Simulation summary

Formula  Space group  System  Theory  Remark  Result
ZrMgSi  P-6m2  -  HSE06 hybrid DFT  -  calculated band gap 0.00 eV
Ba2CrTaSO5  I4mm, No. 107  -  DFT (PBEsol)  not the ground state  total magnetic moment per atom 0.30 μB/atom
Hf3As4  I-43d, No. 220  -  HSE06 hybrid DFT  doubtful: it includes the strain energy of another functional's geometry  formation energy from the elements -0.95 eV atom⁻¹
TiTaGaC  P-3m1, No. 164  -  r2SCAN meta-GGA  -  a-axis length 3.086 Å; c 13.48 Å; ρ 9.279 g/cm^3; ⟨d_NN⟩ 2.306 Å; smallest first-neighbour distance of tantalum 2.170 Å; largest Ta–ligand distance in the first coordination shell 2.170 Å
CaHgCl2  R-3m, No. 166  +2.25% [0001]/[11-20] shear strain  LC-ωPBE  -  calculated min. direct gap 8.149 eV
K2GeMoN4  I-4  -  DFT (PBEsol)  -  hole effective mass (harmonic mean over directions) 1.383 m_0; Hill shear modulus 28.25 GPa; VRH-averaged elastic modulus E 74.33 GPa; c11 133.4 GPa; c12 28.41 GPa
MoNi3  Pm-3n, No. 223  -  PBEsol+DMFT  -  maximum long-time d-shell magnetic moment in the paramagnetic phase 0.078 Bohr magnetons; highest instantaneous on-site magnetic moment of the d electrons 1.797 Bohr magnetons; mass enhancement factor 1.255
Hf2Ti2O  P-3m1, No. 164  -  MGGAC  -  density of states N(E) averaged over approximately E_F ± 0.2 eV 0.712 states/eV per atom
Ti2N2O  I4/mmm, No. 139  same cell size and shape as Zr2N2O  DFT (PBEsol)  -  lowest zone-center optical phonon frequency (negative if imaginary) -190.2 cm-1
CoRh7  Fm-3m, No. 225  -  PET-OMat-S (machine-learned potential)  not the ground state  longitudinal wave velocity of the polycrystalline aggregate 5.858 km/s; speed of sound (shear waves, polycrystal) 3.393 km/s; θ_D from elastic constants 468.1 K
PbSi4O9  C2, No. 5  -  vdW-DF3-opt2  doubtful  hole effective mass (harmonic mean over directions) 2.579 m_0
LiAuO2  C2/m, No. 12  -  r2SCAN meta-GGA  -  electron effective mass 0.63 m_0
BaAg2SiTe4  I222, No. 23  -  DFT (PBEsol)  -  Hill shear modulus 10.18 GPa; VRH-averaged elastic modulus E 27.55 GPa; VRH Poisson's ratio 0.353; longitudinal wave velocity of the polycrystalline aggregate 2.720 km/s; speed of sound (shear waves, polycrystal) 1.295 km/s; θ_D from elastic constants 138.8 K
Ba2BeN2  I4/mmm, No. 139  -  r2SCAN+D4  doubtful  total (electronic + ionic) dielectric constant 34.2
Rb4KH5  R-3m, No. 166  (0001) biaxial strain, ε = -1%  DFT (PBEsol)  -  atomic volume 24.8 A^3/atom
NbPt  P4/mmm, No. 123  -  DFT (PBEsol)  -  density of states N(E) averaged over approximately E_F ± 0.2 eV 0.586 states/eV per atom; average Fermi velocity 6.240 10⁵ m/s; Hill shear modulus 128.3 GPa; VRH-averaged elastic modulus E 330.1 GPa; c11 475.0 GPa; c12 94.30 GPa